| Compound | Symmetry | Case | Theory | Remark | Result |
|---|---|---|---|---|---|
| ZrTiSe3Te | P3m1 | Nb-on-Ti substitution (Nb_Ti), site fraction 1/4 | HSE06+D3(BJ) | - | D(E) averaged from about 0.4 eV below to about 0.4 eV above EF 0.238 states/eV per atom |
| Fe2Co3 | I4/mmm | neutral antisite Co on the Fe sublattice (Co_Fe), 25 atoms/cell | HSE | - | D(E) averaged from about 0.4 eV below to about 0.4 eV above EF 0.239 states/eV per atom; electron spin polarization in an energy window around EF -19.30 %; cell spin magnetic moment 58.13 μ_B; largest atomic spin magnetic moment 3.232 μ_B |
| Ti5Si4 | P41212 | Ge-on-Si substitution (Ge_Si) (site 2 of 2), site fraction 1/16 | HSE | - | D(E) averaged from about 0.4 eV below to about 0.4 eV above EF 0.441 states/eV per atom |
| Ni2AgCuAl6 | P3m1 | neutral Al-on-Ni antisite (site 1 of 2), 40-atom cell | HSE | - | D(E) averaged from about 0.4 eV below to about 0.4 eV above EF 0.202 states/eV per atom |
| Y3Ni6Al2 | Im-3m | - | GAM | - | D(E) averaged from about 0.4 eV below to about 0.4 eV above EF 0.682 states/eV per atom |
| Ta2MoCo9 | P4/mmm | Fe-on-Co substitution (Fe_Co) (site 3 of 4), site fraction 1/36 | GGA-PBEsol | - | D(E) averaged from about 0.4 eV below to about 0.4 eV above EF 0.990 states/eV per atom |
| Mn6BGe2 | P31m | - | LDA | - | D(E) averaged from about 0.4 eV below to about 0.4 eV above EF 0.747 states/eV per atom; electron spin polarization in an energy window around EF 6.50 %; largest atomic spin magnetic moment 3.117 μ_B |
| SrCoGa5 | P4/mmm | - | vdW-DF3-opt1 | - | D(E) averaged from about 0.4 eV below to about 0.4 eV above EF 0.437 states/eV per atom |
| HoNi4Au | F-43m | Lu-on-Ho substitution (Lu_Ho), site fraction 1/4 | r²SCAN | doubtful: the cells may be in different spin or electronic states, so their differences needn't come from the stated change | D(E) averaged from about 0.4 eV below to about 0.4 eV above EF 1.267 states/eV per atom; electron spin polarization in an energy window around EF -62.72 %; cell spin magnetic moment 17.41 μ_B; largest atomic spin magnetic moment 3.716 μ_B |
| TiCuB | Cmcm | - | SOGGA | - | D(E) averaged from about 0.4 eV below to about 0.4 eV above EF 0.324 states/eV per atom |
| TiMnFe4 | F-43m | Nb substituting for Ti, 1 in 4 | MS-PBEl | doubtful | D(E) averaged from about 0.4 eV below to about 0.4 eV above EF 0.599 states/eV per atom; electron spin polarization in an energy window around EF 2.20 %; cell spin magnetic moment 44.74 μ_B; largest atomic spin magnetic moment 3.706 μ_B |
| La3Ni4Ga2 | C2/m | - | r²SCAN | - | D(E) averaged from about 0.4 eV below to about 0.4 eV above EF 0.751 states/eV per atom |
| Sc2Fe3RuC2P2 | Cm | - | GGA-PBEsol | - | D(E) averaged from about 0.4 eV below to about 0.4 eV above EF 0.541 states/eV per atom; energy relative to the composition-weighted average of ScFe2CP and ScRu2CP in their Cmcm forms 11.06 meV atom⁻¹ |
| Zr3Pt2PdZn3 | P31m | - | HSE03 | - | D(E) averaged from about 0.4 eV below to about 0.4 eV above EF 0.541 states/eV per atom |
| RuAgO4 | C2/c | neutral He interstitial, 24-atom cell | GGA-PBEsol | - | D(E) averaged from about 0.4 eV below to about 0.4 eV above EF 0.490 states/eV per atom |
| Cs2ZnCl5 | P4/mmm | - | GGA-PBEsol | - | D(E) averaged from about 0.4 eV below to about 0.4 eV above EF 1.068 states/eV per atom |